Calculated properties

We ran DFT (r2SCAN) on BaTiO3 (I4/m) and found that its hole conductivity effective mass (directional harmonic mean) is 2.245 m_0.
We ran DFT (LDA) on In₄BiSe₃ (No. 139) (on the lattice of In4BiTe3) and found that its N(E) within ~0.2 eV of EF is 0.456 states/eV per atom.
When Rb₂LiNiF₆ (No. 225) (spins ferromagnetic) is calculated with DFT (LDA), the average volume per atom is 12 Å^3/atom.
When Co2Ni3Pd3 (P2/m) is calculated with DFT (PBEsol), the unit-cell edge length a is 4.399 Å, the b-axis length is 2.613 Å, the lattice parameter c is 8.608 Å, the crystal density is 10.53 g cm⁻³, the mean nearest-neighbour (NN) spacing is 2.514 Å and the lattice angle β of the conventional cell is 102.1 °.
When NbTiPt6 (P4/mmm) is calculated with DFT (r2SCAN), the average volume per atom is 15 Å^3/atom.
When RuC (Immm) is calculated with DFT (PBEsol), the average volume per atom is 10 Å^3/atom.
We ran r²SCAN+D3(BJ) on C₃₆H₃₀S₆ (No. 2) and found that its average volume per atom is 10 Å^3/atom.
When Ti₈Pt (No. 139) (on the lattice of Hf8Pt) is calculated with DFT (PBEsol), the computed energy gap is 0.0 eV.
We ran DFT (LDA) on InGa₃AlSb₅ (No. 8) (+3% uniaxial strain along [1-100]) and found that its strain energy Es is 6.162 meV/atom and its uniaxial stress (+ tensile, − compressive) is 2.222 GPa.
When Bi₂Pb₂O₇ (No. 227) is calculated with MACE-MPA-0 (machine-learned potential), the polycrystalline longitudinal sound velocity is 4.629 km s⁻¹, the polycrystalline transverse sound velocity is 2.436 km s⁻¹ and the elastic-constant Debye temperature TD is 327.8 K.
When YMgAsO (P4/nmm) is calculated with MACE-MPA-0 (machine-learned potential), the lowest zone-center optical phonon frequency (negative if imaginary) is 39.29 cm^-1.
We ran hybrid DFT (HSE06) on MgLu2SiO6 (R-3) and found that its CBM effective mass is 0.40 m_0.